First-principles data

Crystal	Symmetry	Theory	Bulk modulus [GPa]
Ge1 Ir1 La1	I41md, tetragonal	r²SCAN	115
marcasite-type RuAs2	Pnnm, orthorhombic	r²SCAN	163
Co1 Nb1 Si1	Pnma, orthorhombic	r²SCAN	235
Au5 Ca1 Mg1	I-4m2, tetragonal	r²SCAN	102
La2Pt5Ga4	Fmmm	r²SCAN	132
Ba2 O5 Tl2	Pnma, orthorhombic	r²SCAN	79
Pt1 Sn1 Sr1 Zn2	Imm2, orthorhombic	r²SCAN	66
Cu2 Mn1 Zn6	C2/m, monoclinic	r²SCAN	108
Ag1 Zn2 Zr1	Fm-3m, cubic	r²SCAN	115
Sb3 Sn3 Ti10	P-62m, hexagonal	r²SCAN	115
Y3Mg2AgAu2In	Amm2	r²SCAN	77
CaMg14MnO16	P4/mmm	r2SCAN+U	161
Al9 La3 Pd2	Immm, orthorhombic	r²SCAN	80
Ca2MgAgN	P4/mmm	r²SCAN	60
SiAsSe3	R-3	r2SCAN+rVV10	18
AgZn2	C2/m	r²SCAN	102
Ir1 Pt3 Sn4	P2/m, monoclinic	r²SCAN	151
Y1 Zn4 Zr3	R-3m, rhombohedral	r²SCAN	98
Ca2Ni2Zn3	C2/m	r²SCAN	66
SrHfO3	Imma	r²SCAN	167
Fe1 Mn4 O8	C2/m, monoclinic	r2SCAN+U	97
Ag2 Mg3 Y1	P63/mmc, hexagonal	r²SCAN	59
Ge2 Mn1 Sc2	P4/mbm, tetragonal	r²SCAN	89
Cl4 W1	P-1, triclinic	r2SCAN+U+rVV10	18